{"compound": "InGaZnO4", "space_group": "P2/m", "system": "Ta-for-Ga substitution (Ta_Ga), host with row-type Ga–Zn order, defect in charge state q = +2", "method": "DFT (r2SCAN)", "remark": "such values missed their lab check, which had only other elements", "initial-state Ga 2p binding-energy shift from the perfect crystal (one atom 3.3 Å from the defect's centre) [eV]": 0.96, "initial-state Zn 2p binding-energy shift from the perfect crystal (mean over 2 atoms 3.3 Å from the defect's centre) [eV]": 0.96, "initial-state Ga 2p binding-energy shift from the perfect crystal (mean over 2 atoms 3.4 Å from the defect's centre) [eV]": 0.78, "initial-state Zn 2p binding-energy shift from the perfect crystal (mean over 4 atoms 3.4 Å from the defect's centre) [eV]": 0.81, "initial-state In 3d binding-energy shift from the perfect crystal (one atom 3.7 Å from the defect's centre) [eV]": 0.65}
{"compound": "β-Ga2O3", "space_group": "C2/m", "system": "N at an interstitial site (N_i), defect charge -1, O site with CN = 3, host d(O–Ga) = 1.84–1.94 Å", "method": "DFT (r2SCAN)", "remark": "such values missed their lab check, which had only other elements", "initial-state Ga 2p binding-energy shift from the perfect crystal (one atom 2.2 Å from the defect's centre) [eV]": -0.23, "initial-state Ga 2p binding-energy shift from the perfect crystal (mean over 2 atoms 2.3 Å from the defect's centre) [eV]": -0.35, "initial-state Ga 2p binding-energy shift from the perfect crystal (mean over 2 atoms 2.5 Å from the defect's centre) [eV]": -0.83, "initial-state Ga 2p binding-energy shift from the perfect crystal (one atom 3.1 Å from the defect's centre) [eV]": -0.36}